formula, symmetry, system, functional, remark, result
Mo (molybdenum), Im3̄m, Bi dissolved, optB86b-vdW on r²SCAN geometries, the same calculation in r2SCAN missed its lab check on differences between solutes, "equilibrium activation energy of diffusion by vacancies, from its most stable site 3.75 eV"
C2/m β-Ga₂O₃ with 4.17% Re-for-Ga substitution (1.6×10²¹ dopants per cm³), -, "ordered array of neutral impurities, 6 nearest-neighbor O, pure host's r2SCAN lattice, local symmetry C_s, spin-orbit coupling neglected", DFT-r2SCAN, "not checked against measurements; dopant states pin the Fermi level, so the carrier count is an estimate", computed mean energy of the majority-spin Re d level in the gap (above the valence band edge) 2.46 eV; computed bottom of the majority-spin Re d level in the gap (above the valence band edge) 2.27 eV; computed top of the majority-spin Re d level in the gap (above the valence band edge) 2.64 eV; filling of the majority-spin Re d level in the gap 100 %; share on Re of the majority-spin Re d level in the gap 77 %
gas-phase protolysis SiCl(CH3)3 + CH3C(O)OH → Si(CH3)3(OC(CH3)(O)) + HCl, -, -, ωB97X-D3(BJ), -, Si-Cl distance (reacting bond in the first reactant) 2.08 Å; Si-Cl Mayer bond order (reacting bond in the first reactant) 1.09; Hirshfeld charge on the Si in the first reactant 0.39 e; H-O distance (reacting bond in the second reactant) 0.97 Å; H-O Mayer bond order (reacting bond in the second reactant) 0.95
gas-phase proton-transfer reaction BF₂CH₃ + HF → BF₃ + CH₄, -, -, ωB97X-D3(BJ), -, reaction entropy at 298 K and 1 bar -28.5 J/(mol K); zero-point contribution to the reaction enthalpy 4.4 kJ/mol
"bare, unpassivated (001) surface of the C54 polymorph of TiSi₂", -, "intact adsorbed BMe3, coverage = 0.64/nm2", r²SCAN on r²SCAN+rVV10 geometries, "the thin slab distorts; the surface is metastable, as it has a lower form; a bond of the surface opens", work function with the adsorbate 3.66 eV
amorphous InGaZnO_x (In/Ga/Zn molar ratio 4/1/1), -, "O atom (bonded to 4 In; 3.19 Å from the defect) at an O vacancy holding one H (charge +1; as H on metal; the missing O was bonded to 2 In, 1 Ga and 1 Zn; nearest metals Ga at 1.9 Å, In at 2.3 Å, Zn at 2.5 Å, In at 2.7 Å and In at 3.9 Å)", DFT-r2SCAN, "not checked against measurements; a learned potential made the glass; without the cell's charged background, about 0.2 eV higher per unit of positive charge; with the core hole its sign may differ", initial-state O 1s binding-energy shift (relative to its element's mean in the defect-free film) 0.50 eV; initial-state O 1s binding-energy shift (relative to the same atom without the defect) 0.13 eV
CO adspecies on the Al termination of Ni₂Al₃(101̄1), -, -, optB88-vdW//rev-vdW-DF2, the same calculation in rev-vdW-DF2 missed its lab check, "adsorption energy (negative if bound) -1.44 eV; formation energy (against CH4(g), H2O(g) and H2(g)) 1.19 eV"
α-cristobalite SiO₂(101) with a single-silanol surface concentration of 4.9 × 10¹⁴ cm⁻², -, "reaction O-H* + Ge(OEt)4 → O-Ge(OEt)3* + EtOH (first ligand exchange), cell area 1.63 nm²", r²SCAN+rVV10, charges from the smooth valence density, Bader charge of the reacting H atom at the transition state 0.66 e; Bader charge of the reacting Ge atom at the transition state 2.45 e
"rearranged form of amorphous HfO2 with F, then modified (added HF: 5.0 per nm²)", -, "recoil ejection of H from the surface, H bonded to 1 surface F atom and 2.36 Å lower than the highest atom, initial velocity along the outward normal, 1.19 nm² supercell, T = 0 K", DFT-r2SCAN, a learned potential made the glass, length of its H-F bond to the surface (before the kick) 1.03 Å; Bader charge of the kicked H (before the kick) 0.79 e; mean Bader charge of the F bonded to it (before the kick) -0.83 e
gaseous IrMe2, -, name: dimethyliridium, binary-encounter-Bethe (BEB) theory on Hartree-Fock orbitals with an ωB97M-V threshold, not checked against measurements, "electron-impact ionization rate coefficient (Maxwellian electrons, kT = 2 eV) 6.3e-16 m³/s; electron-impact ionization rate coefficient (Maxwellian electrons, kT = 3 eV) 4.1e-15 m³/s"
adsorbate-free RuO₂(110), -, "ordered monolayer of the sulfonic acid C12H26O3S (R-SO3H → RSO3* + H*, R = dodecyl, H* on a surface anion), surface density 5.1 molecules per nm², 2 in each cell", rev-vdW-DF2, "not checked against measurements; r2SCAN+rVV10's magnetism here may be an artefact; not every molecule is bonded to the surface; protons moved, so the layer isn't quite the equation's product; without spin, though the layer may be magnetic", "reaction energy per molecule (from the uncoated surface and the gas, negative if favourable) -2.88 eV; reaction energy per area (from the uncoated surface and the gas, negative if favourable) -14.7 eV/nm²"
rutile (titania), -, "Tc-for-Ti substitution, charge 0, spin 3/2, about D2h symmetry, nucleus: Ti with 6 O at 1.93 to 2.00 Å, 3.57 Å from the atom with the most spin, mean of 4 alike", DFT-HSE06, not checked against measurements, quadrupole coupling eQVzz/h of ⁴⁷Ti -19.3 MHz; field-gradient asymmetry η 0.43
amorphous InGaZnO_x (In/Ga/Zn molar ratio 2/1/3), -, "H atom (of a hydroxyl; nearest O at 0.988 and 2.54 Å; its O has Zn at 2.05 Å (which has 4 O), In at 2.16 Å (5 O), In at 2.51 Å (6 O); H at 1.59 Å) at two interstitial H from a split H2 (charge 0; as one H on metal and a hydroxyl; the metals nearest to either H are Zn at 1.7 Å, Zn at 1.8 Å, Zn at 2.2 Å, In at 2.6 Å and In at 2.8 Å)", HSE06 on r²SCAN geometries, "such values missed their lab check, which had only other elements; a learned potential made the glass", quadrupole coupling C_Q of ²H 0.234 MHz; field-gradient asymmetry η 0.07
adsorbate-free α-Al₂O₃(0001), -, "reaction AlCl3* + THF(g) → AlCl3(THF)* at a top Al atom (originally bonded to 3 O), 1.37 nm² supercell", rev-vdW-DF2//r²SCAN+rVV10, not checked against measurements; a state may be metastable, reaction energy of the ligand's uptake 1.38 eV
amorphous InGaZnO4 with 6.9 OH per nm², -, "C atom (in C6H18N3Ta; bonded to 3 H and N; one of 6 alike) of the adsorbed product of the step O-H* + O-Ta(NMe2)4* → (O)2Ta(NMe2)3* + HNMe2 (earlier: Ta(NMe2)5 binds at O-H and loses NMe2 as HNMe2), coverage 0.86 per nm²", PBEsol ΔSCF on r²SCAN+rVV10 geometries, "not checked against measurements; one small patch, and a learned potential made the glass; the surface is metastable, as it has a lower form; the product may have lower forms", core-level C 1s binding-energy shift (relative to C bonded to 3 H and N in gaseous Ta(NMe2)5) 0.28 eV
amorphous-phase GeO₂, -, "one Ar atom, at one cell's bottleneck, in a ring of 7 Ge and 7 O atoms, centred 2.11 Å from the nearest atom of the undisturbed glass, closest contact Ar to O 2.73 Å", PBE0-D3(BJ) on r²SCAN+rVV10 geometries, not checked against measurements; a learned potential made the glass, "barrier to permeation (highest point of the easiest path through the glass, relative to the free gas) 0.85 eV; barrier to diffusion (highest point of the easiest path through the glass, relative to the lowest site) 1.01 eV"
interstitial H in amorphous Ga-Zn oxide (Ga:Zn = 1:2), -, 156-atom sample no. 6, DD-PBE0 + transition-state theory with r²SCAN prefactors, "a learned potential made the glass; the activation energy is too high, to judge by measurements", "log10 of the defect's diffusivity in cm²/s (charge +1, at 100 °C) -16.0; log10 of the defect's diffusivity in cm²/s (charge +1, at 200 °C) -12.9; log10 of the defect's diffusivity in cm²/s (charge +1, at 300 °C) -10.8; log10 of the defect's diffusivity in cm²/s (charge +1, at 400 °C) -9.4"
aqueous-phase [Sn(NH₂OH)(H₂O)₄]2+, -, "roughly square pyramidal, singlet, ligand bound by 1 O on N, protonated at amine N; ligand, in any protonation state: hydroxylamine", ωB97M-V/SMD//B3LYP-D4 with no outer waters, -, HOMO energy -9.979 eV; LUMO energy (may be a diffuse state) 0.491 eV; continuum solvation energy -875.8 kJ/mol; dipole moment (about the center of mass) 8.71 D
O vacancy next to 2 N incorporated in place of 2 O near the interface of an amorphous SiO₂ film on amorphous InGaZnO₄ in model 2, -, "d_int = 3.2 Å (in a-InGaZnO₄, from interface #1)", HISS, one site in one model; shallow levels aren't counted; involves a charge at which two N have bonded as N2 or its anion; the defect moves or rebonds away from this site; a nearby site is lower; a lower state of another sort isn't counted; includes a wider rearrangement of the stack, stable charge with the Fermi level at the VBM of amorphous InGaZnO4 6 e
isolated Pd adatom at the A step of stepped Pt(111) (square microfacet), -, -, DFT-PBEsol, the same calculation in r2SCAN+rVV10 missed its lab check on barriers, "hopping barrier on the upper terrace 0.222 eV; hopping barrier along the step's foot 0.696 eV; barrier for descending the step by a hop, from its upper edge 0.517 eV; Ehrlich-Schwoebel barrier by a hop (descent saddle less terrace saddle) 0.141 eV; barrier for descending the step by exchange, from its upper edge 0.621 eV; Ehrlich-Schwoebel barrier by exchange (descent saddle less terrace saddle) 0.245 eV"
4H-silicon carbide, -, "Ga-for-Si substitution paired with a Sc-for-Si substitution, 4H polytype, charge -1, spin 1/2, on the hexagonal site of Si and the quasi-cubic site of Si, about Cs symmetry, nucleus: Si with 4 C at 1.87 to 1.89 Å, 4.51 Å from the atom with the most spin, mean of 2 alike", PBEsol on HSE06 geometries, the isotropic part lacks core polarization, isotropic ²⁹Si hyperfine coupling a -3.49 MHz; axial ²⁹Si hyperfine coupling b (A∥ = a + 2b) -1.81 MHz
S-doped monoclinic HfO₂ (P21/c) with S on 6.25% of anion sites, -, "no applied stress or strain, modeled with a Hf₃₂O₆₀S₄ cell", DFT-PBEsol, not checked against measurements, energy relative to the polar Pca21 phase -75.0 meV per formula unit
beta-gallia, C2/m, "Ca-for-Ga substitution paired with a Cl-for-O substitution, charge +1, spin 1/2, on the O site with 3 Ga at a mean 1.91 Å and the Ga site with 6 O at a mean 2.00 Å, about C1 symmetry, nucleus: O with 3 Ga at 1.83 to 1.95 Å, 2.97 Å from the atom with the most spin", PBEsol on HSE06 geometries, -, isotropic ¹⁷O hyperfine coupling a -5.04 MHz; axial ¹⁷O hyperfine coupling b (A∥ = a + 2b) -10.6 MHz; quadrupole coupling eQVzz/h of ¹⁷O 3.87 MHz; net spin on the atom (in its Voronoi cell) 0.067 electrons
SiI₂(ads) → SiI(ads) + I(ads) on hexagonal MoSi₂(101̄1) (Si termination), -, -, RPBE//rev-vdW-DF2, -, energy of the transition state relative to the gas-phase reactant -1.58 eV